Al5PAs4 [Imm2] by PBEsol => volume per atom 22.4 Å³/atom